Computed values

AgGaSO in Pc, P1 ordered phase, 50% dissimilar pairs / r2SCAN+D4 (remark: doubtful) / extinction coefficient at 589 nm 0.176
ordered In0.25Ga0.75P0.25Sb0.75 in Amm2, (100) biaxial strain, ε = -1.5% / r²SCAN (remark: doubtful) / extinction coefficient at 589 nm 1.063
Ti2VMoS8 in Pmm2 / SCAN (remark: doubtful) / extinction coefficient at 589 nm 1.068
intermetallic Mo2Ni7 in C2/m / r²SCAN (remark: doubtful: two programs disagree under PBEsol) / extinction coefficient at 589 nm 4.946
In3PAsSb in Pm, -3.6% strain along the [100] axis, no transverse cell relaxation / r²SCAN (remark: doubtful) / extinction coefficient at 589 nm 0.830
tungsten chromium oxide W3CrO12 in I4mm / PBEsol (remark: doubtful) / extinction coefficient at 589 nm 1.166
lead bismuth sulfide PbBi2S4 in Cmcm / PBE0 (remark: doubtful) / extinction coefficient at 589 nm 0.002
MoS2 in P-6m2 / B3PW91 (remark: doubtful) / extinction coefficient at 589 nm 0.000
lead cadmium selenide Pb3CdSe4 in I4/mmm / evGW@r2SCAN (remark: doubtful) / extinction coefficient at 589 nm 1.027
iron copper germanide Fe2Cu3Ge in P63/mmc / r²SCAN (remark: doubtful: two programs disagree under PBEsol) / extinction coefficient at 589 nm 3.558
MnFe4Pd2Ni in P4/mmm / PBEsol (remark: doubtful: two programs disagree under PBEsol) / extinction coefficient at 589 nm 4.176 / extinction coefficient at 193 nm 1.914
TaAs in Pnma / r²SCAN (remark: doubtful: two programs disagree under PBEsol) / extinction coefficient at 589 nm 2.415
lithium cadmium nitride Li4CdN2 in C2/m, +2.4% (0001) biaxial strain, out-of-plane dimension fixed / MN15-L (remark: doubtful) / extinction coefficient at 589 nm 0.370
ordered PbS0.25Se0.5Te0.25 in Cccm / mTASK (remark: doubtful) / extinction coefficient at 589 nm 0.194
strontium technetium oxide Sr2TcO4 in I4/mmm / r²SCAN / extinction coefficient at 589 nm 0.097 / 193 nm refractive index 2.242 / extinction coefficient at 193 nm 0.728
4H-Ge in P63/mmc, [11-20], [1-100] shear strain component = +1.5% / TPSS / extinction coefficient at 589 nm 2.033 / 193 nm refractive index 0.794 / extinction coefficient at 193 nm 2.548; vs experimental value: unstrained Ge (Fd-3m): refractive index = 3.99 (optical region)
titanium selenide TiSe2 in Pbcn, lattice fixed to that of PbSe2 / r²SCAN (remark: doubtful) / extinction coefficient at 589 nm 1.849
TaP in I41md, +1.5% biaxial strain in the (100) plane / PBEsol (remark: doubtful: two programs disagree under PBEsol) / extinction coefficient at 589 nm 2.484
Al7N2P5 in I-4m2, on the lattice of Ga7N2P5 / r²SCAN (remark: doubtful) / extinction coefficient at 589 nm 0.093
SnCdSSe in P2/m, (001) biaxial strain, ε = -1.6% / PBEsol (remark: doubtful) / extinction coefficient at 589 nm 1.835
ordered In0.5Al0.5P0.25As0.75 in Cmmm / r2SCAN+rVV10 (remark: doubtful) / extinction coefficient at 589 nm 1.159
Cs2CuRhF6 in Fm-3m / HSE06 (remark: doubtful: two programs disagree under PBEsol) / extinction coefficient at 589 nm 0.000 / 193 nm refractive index 1.780 / extinction coefficient at 193 nm 0.008
ZnGeP2 in Fdd2 / PBEsol (remark: doubtful: two programs disagree under PBEsol) / extinction coefficient at 589 nm 0.993
chalcopyrite AgGaSe2 / r²SCAN (remark: doubtful: two programs disagree under PBEsol) / extinction coefficient at 589 nm 0.347
GeTiO3 in Pm-3m / GW (G₀W₀@PBE) / extinction coefficient at 589 nm 0.000
β-tin Si in I41/amd / r2SCAN+D4 (remark: doubtful) / extinction coefficient at 589 nm 4.375
tantalum germanide TaGe2 in Pnma / PBEsol (remark: doubtful: two programs disagree under PBEsol) / extinction coefficient at 589 nm 1.428
intermetallic Cr4Mo3 in C2/m / PBEsol (remark: doubtful: two programs disagree under PBEsol) / extinction coefficient at 589 nm 4.318 / extinction coefficient at 193 nm 2.663
KBrI6 in R-3m / HSE06 (remark: doubtful) / extinction coefficient at 589 nm 0.084
Ru2PO5 in I41/amd, lattice fixed to that of Fe2PO5 / PBEsol / extinction coefficient at 589 nm 1.743 / 193 nm refractive index 2.561 / extinction coefficient at 193 nm 1.247
In4AlP4Sb in Imm2, at 1 GPa / MGGAC (remark: doubtful) / extinction coefficient at 589 nm 0.120
ordered In0.5Ga0.375Al0.125P in P-4m2 / PBEsol (remark: doubtful) / extinction coefficient at 589 nm 0.373 / 193 nm refractive index 1.197